## near-interface Si dangling bond (three N neighbours) with an extra H, Si3N4 on polar-face Al0.25Ga0.75N, amorphous Si3N4 on Al0.25Ga0.75N(000-1) (N face), interface no. 2, 5.1 Å from the interface into the Si3N4
HSE06 results
remark: one site in one model; a lower structure may be missing; a form with H as a separate proton is probably lower; not checked against measurements
detachment energy of hydrogen as a free atom, with the charge state staying at 0: 4.00 eV
binding energy (BE) relative to gas-phase atomic H (E_F − E_VBM = 0 in Al0.25Ga0.75N, positive means bound): 2.15 eV

## NH2NH adsorbed on Ir(111) precovered with 1.9 (Cp) per nm², 1.61 nm² cell
optB88-vdW//rev-vdW-DF2 results
remark: the same calculation in rev-vdW-DF2 missed its lab check on clean surfaces; the layer has a lower arrangement that the search missed
reaction energy of formation from gaseous NH3 and gaseous H2: 0.84 eV

## elementary step Hf(NH2)Cl2* → Hf(NH)Cl2* + H* at the Hf/N-terminated (100) surface of HfN
harmonic transition-state theory on r²SCAN+rVV10//rev-vdW-DF2 results
remark: the same calculation in rev-vdW-DF2 missed its lab check on barriers; the barrier may be too low, as DFT didn't follow the whole path
200 °C forward rate constant, log10(k/s⁻¹): 7.1
300 °C forward rate constant, log10(k/s⁻¹): 8.1
400 °C forward rate constant, log10(k/s⁻¹): 8.9
log10 of the backward rate constant in site⁻¹ s⁻¹ at 300 °C and unit coverages: 1.6

## Co(acac)3/purge/Si2H6/purge thermal ALD cycle for CoSi2 on CoSi2(110) (Co/Si termination), doses: 10 Pa for 2 s then 100 Pa for 10 s, with 5 s purges, acac: acetylacetonate
a mean-field microkinetic model on r²SCAN+rVV10//rev-vdW-DF2 (worse than guessing on published processes) results
remark: this model missed its lab check; the model has no sink for the precursor's carbon, so any that stays limits growth; no growth of CoSi2, with solid C favoured; that may be false, as this functional puts deposition too far uphill
net Co GPC at 200 °C: 0.00 atoms/nm²
net Si GPC at 200 °C: 0.00 atoms/nm²
net Co GPC at 400 °C: 0.00 atoms/nm²
net Si GPC at 400 °C: 0.00 atoms/nm²